First-principles data

When the gas-phase dissociative electron attachment e⁻ + Ga(acac)3 → Ga(acac)2⁻ (rearranged) + acac (acac: acetylacetonato) is calculated with B2GP-PLYP-D3(BJ)//ωB97X-D3(BJ) (remark: not checked against measurements), the thermodynamic threshold energy at 0 K is 2.66 eV.
We ran LAK on r²SCAN geometries on an O atom (bonded to 2 In and 2 Zn; 3.82 Å from the defect) at interstitial H (charge +1; as a hydroxyl; nearest metals Ga at 2.5 Å, In at 2.7 Å, Zn at 3.0 Å, In at 3.2 Å and Ga at 3.6 Å) in amorphous InGaZnO4 generated with a cooling rate of 270 K/ps (remark: such values missed their lab check; a learned potential made the glass) and found that its ¹⁷O quadrupole coupling C_Q (eQV_zz/h) is -1.29 MHz.
We ran CCSD(T)//ωB97X-D3(BJ) on the dissociation of an isolated SiHClBr2 molecule into SiHBr2 and Cl⁻ upon capture of a free electron (remark: not checked against measurements) and found that its thermodynamic threshold energy at 0 K is 1.09 eV.
We ran PBEsol ΔSCF on HSE06 geometries on a Hf atom (bonded to 7 O at 2.06 to 2.27 Å; 5.2 Å into the amorphous HfO2 from the interface) in a stack of HfO2-covered GaAs(110) (remark: atoms' shifts narrowly missed their lab check; one small model of the interface; a final state kept from drawing electrons into an empty level; the frozen core made Hf's shifts 21% too large in test molecules) and found that its Hf 4f chemical shift from the average binding energy in the bulk-like region of the amorphous HfO2 is 0.15 eV, its initial-state shift ΔE_B of the Hf 4f level relative to its mean in the interior of the amorphous HfO2 is 0.16 eV and its Hf 4f binding-energy shift due to final-state effects (reference: average line inside the amorphous HfO2 film) is -0.01 eV.
We ran r²SCAN with spin–orbit coupling on intermetallic LiLaBi2 (#129) (crystal structure from r2SCAN) (remark: without dispersion, so weakly bound layers or chains may lie too far apart) and found that its average Fermi velocity is 7.03 ×10⁵ m/s.
When off-center substitutional C at the Al site in intermetallic Al2Ca (#227) is calculated with r2SCAN (remark: not checked against measurements), the formation energy above that of the most favorable C site, at the Al-rich extreme where the formation energy of a native defect falls to zero is 1.84 eV, the formation energy above that of the most favorable C site, at the Ca-rich extreme where the formation energy of a native defect falls to zero is 0.71 eV and the ΔE_f relative to the most stable C site (midpoint chemical potentials) is 1.27 eV.
When perovskite BaZrO3 ((111) film at -2% biaxial strain, space group P-1, pseudocubic axes a ≤ b ≤ c) is calculated with r²SCAN+rVV10 (remark: not checked against measurements; its symmetry isn't settled), the unit cell parameter a is 4.154 Å, the b-axis length is 4.161 Å, the c is 4.163 Å, the V per formula unit is 71.91 Å^3, the average bond angle at anions shared by neighboring octahedra is 172.4 deg and the maximum angular distortion of the unit cell from 90° is 1.4 deg.
When the gas-phase ion-pair formation e⁻ + InMe(NMe3) → InMe⁻ + NMe3⁺ + e⁻ is calculated with PBE0-D3(BJ)//ωB97X-D3(BJ) (remark: not checked against measurements), the thermodynamic threshold energy at 0 K is 7.81 eV.